Nb2Cr3Mo (R-3m)
functional: r2SCAN meta-GGA
ΔEf: 0.16 eV atom⁻¹

Sr3CoC3N3 (P63/m), Ir substituting for Co, 1 in 4
functional: HSE06 hybrid DFT
cell length a: 8.714 angstrom
unit-cell edge length c: 5.410 angstrom
doped-site bond distance d_avg, averaged over the 3 nearest neighbours: 1.879 angstrom
atomic volume change ΔΩ/Ω0: 1.383 %

CsCl-type AlRu, Ta incorporated on the Ru sublattice, 1 in 16
functional: rev-vdW-DF2
average DOS within approximately ±0.4 eV of the Fermi level: 0.607 states/eV per atom

rhombohedral intermetallic K4CdBi2(11-20) (R-3m), 6.1 Å film
functional: DFT-LDA
CBM depth below vacuum: 2.33 eV

tin platinum oxide SnPt2O6, neutral Pt vacancy in a sheet, 27-atom cell, from the pure elements
functional: GAM
remark: doubtful: it includes the strain energy of another functional's geometry
formation energy: 3.97 eV

Pt3Te8 (R-3), (0001) surface, 10.8 Å film
functional: r2SCAN meta-GGA
surface formation energy: 0.34 J m⁻²

tetragonal strontium titanium platinum oxide Sr2TiPtO6 (I4/m)
functional: SevenNet-0+D3(BJ) (machine-learned potential)
ΔEf: -2.46 eV atom⁻¹

rhombohedral intermetallic RuPt(11-20) (R-3m), 8.1 Å film
functional: r²SCAN+rVV10
vacuum work function: 5.10 eV

orthorhombic intermetallic Rh2CoCu2Al5(010) (Amm2), 4.2 Å film
functional: DFT (PBEsol)
surface formation energy: 1.74 J m⁻²

tetragonal intermetallic Nb4Mo(110) (I4/m), 20.6 Å film
functional: DFT (PBEsol)
calculated bandgap energy: 0.00 eV

orthorhombic scandium iridium chromium oxide Sc2IrCrO8 (Cmmm), neutral Cr antisite on the Sc site, 24-atom cell
functional: DFT (PBEsol)
remark: doubtful
average DOS within approximately ±0.4 eV of the Fermi level: 0.519 states/eV per atom
spin polarization around the Fermi energy: 30.77 %
total magnetic moment per cell: 2.244 μ_B
maximum local spin moment: 1.502 μ_B

cubic intermetallic CuAuSn(110) (F-43m), 6.4 Å film
functional: HSEsol
remark: doubtful
average DOS within approximately ±0.2 eV of the Fermi level: 0.301 states/eV per atom

cubic intermetallic Mg4Bi3 (I-43d), Ag incorporated on the Mg sublattice, 6.25% Ag
functional: DFT (PBEsol)
average DOS within approximately ±0.4 eV of the Fermi level: 0.468 states/eV per atom

tetragonal intermetallic Mg5Hf3 (P4/mmm)
functional: DFT (PBEsol)
volume: 21.9 Å^3/atom

ScTi5Co6 (Immm), neutral Co-on-Ti antisite (site 2 of 3), 24-atom cell, from the pure elements
functional: SevenNet-l3i5 (machine-learned potential)
formation energy: 0.85 eV

trigonal Pt3ZrSe5Te3 (P3m1), neutral Se vacancy (site 1 of 5), 36-atom cell, from the pure elements
functional: BEEF-vdW
remark: doubtful: it includes the strain energy of another functional's geometry
formation energy: 1.45 eV